We ran DFT (PBEsol) on Fe₂Co₂Ni (space group R3m, #160) and found that its E_f is 0.05 eV/atom.
We ran PET-OMat-S (machine-learned potential) on the (110) surface of CoAsO4 (space group Imma) (4.0 Å film) and found that its surface formation energy is 0.50 J/m2.
We ran hybrid DFT (HSE06) on Ba₂BiNbO₆ (010) (space group C2/m, #12) (d_slab = 12.0 Å) and found that its surface formation energy is 0.42 J/m2.
When a neutral Al vacancy (9-fold site) in CaAu3Al7 (space group R-3c) (44-atom cell) is calculated with SG4, the D(E) averaged from about 0.4 eV below to about 0.4 eV above EF is 0.384 states/eV per atom.